DFT results

Within LAK, ordered Ga0.8Al0.2P [R3m, no. 160] (sheared by +4.5% between the [11-20] and [1-100] axes) is found to have a harmonic average of the effective mass of holes over crystal directions of 0.293 m0.
Within RPBE, CoSiV [Pnma, no. 62] is found to have an electronic density of states near the Fermi level (within about 0.4 eV) of 0.798 states/eV per atom.
Sc3Si2N3O4 [I-4m2] was studied in SevenNet-0 (machine-learned potential) (remark: without LO-TO splitting), where its highest-frequency Γ mode without LO–TO splitting equals 965 cm-1.
BF2NaO3Zn2 [C2, no. 5] (at 5 GPa) was studied in DFT-PBEsol, where its H − H(R32) equals -65.66 meV per atom.
Within DFT-PBE, BeCuP [P4/nmm, no. 129] (remark: without LO-TO splitting) is found to have a highest-frequency Γ mode without LO–TO splitting of 530 cm-1.
Within MACE-MPA-0 (machine-learned potential), GaInO7Zn4 [P6_3/mmc, no. 194] is found to have a mean atomic volume of 12.3 Å3/atom.
L12 Ni3Pd was studied in DFT-PBEsol (remark: doubtful), where its electronic density of states near the Fermi level (within about 0.2 eV) equals 1.607 states/eV per atom and its Fermi velocity averaged over the Fermi surface equals 2.341 10⁵ m/s.
MoSn2 [P6222] (+1.6% biaxial strain in the (0001) plane) was studied in hybrid DFT (HSE06) (remark: doubtful: the step to a band edge, which was taken from another method's bands, may not hold here), where its calculated band gap equals 0.65 eV.